DFT results

crystal; symmetry; case; functional; remark; result
MgSc2Zr4O12; P-1; -; r²SCAN; -; "mass density 5.07 g/cc; signed distance to the hull of all other phases (positive above) 19 meV/atom; cohesive energy per atom 7.18 eV atom⁻¹"
delafossite YCuO2; R-3m; interstitial Ni (Ni_i); r²SCAN; with one Cu atom pushed out of its site; V(host + one Ni atom) − V(host) 0.9 Å³
VMn3P4; Pm; -; r²SCAN; -; "mass density 5.29 g/cc; signed distance to the hull of all other phases (positive above) 10 meV/atom; cohesive energy per atom 4.13 eV atom⁻¹; N(E_F) 0.42 per eV per atom"
La6Rh3Au; P21/m; (10-2)-oriented surface; r²SCAN; -; surface energy per unit area 0.56 J/m²
orthorhombic magnesium germanium nitride; Pna21; neutral missing Mg atom (v_Mg); r²SCAN; -; net moment change per monovacancy (ΔM_vac) 2 μ_B
ScZr2N3; Immm; (105)-oriented surface; r2SCAN+rVV10; -; surface energy per unit area 2.25 J/m²
ThNi5Si3; Cmcm; -; r²SCAN; -; K_0 179 GPa
Hg2CdTe2S; Cmc21; -; HSE; -; computed E_g 0.66 eV
P4O7; P21/c; -; an optimally tuned hybrid; -; computed E_g 7.15 eV
MnAlCl6; C2; -; r2SCAN+rVV10; the magnetic order is undecided; magnetic moment per atom 0.50 μ_B/atom
Zn2Sc2O5; R3m; -; r²SCAN; -; formation energy from the elements -2.77 eV atom⁻¹
V11Ge8; Pnma; -; r²SCAN; -; K_0 129 GPa
NaAg8Al4; I4/mmm; (100) surface; r²SCAN; -; surface energy per unit area 0.99 J/m²
pyrochlore In2Ir2O7; -; (110)-oriented surface, slab: large; r²SCAN; -; "hydrogen adsorption energy calculated with the r²SCAN functional -1.78 eV; CH3 adsorption energy using the regularized-restored SCAN (r²SCAN) functional -0.35 eV; r²SCAN adsorption energy difference ΔE_H − ΔE_CH3 -1.43 eV"
TmCu4Al8; I4/mmm; -; r²SCAN; -; formation energy from the elements -0.33 eV atom⁻¹
Ca3V2O7; Cmc21; -; r²SCAN; -; "G 80 GPa; modulus of elasticity 205 GPa"